{"formula": "melt-quenched amorphous InGaZnO₄ (quench rate 270 K/ps)", "case": "O atom (bonded to 1 In and 3 Zn; 3.89 Å from the defect) at an O vacancy holding one H (charge +1; as H on metal; the missing O was bonded to 1 In, 1 Ga and 1 Zn; nearest metals Ga at 2.0 Å, In at 2.1 Å, Zn at 2.7 Å, In at 3.1 Å and Ga at 3.4 Å)", "xc": "DFT-r2SCAN", "remark": "not checked against measurements; a learned potential made the glass; without the cell's charged background, about 0.2 eV higher per unit of positive charge; with the core hole its sign may differ", "initial-state O 1s core-level shift (CLS) from the mean O binding energy in the defect-free film [eV]": 0.27, "initial-state chemical shift of the O 1s XPS binding energy from the same atom's defect-free value [eV]": 0.02}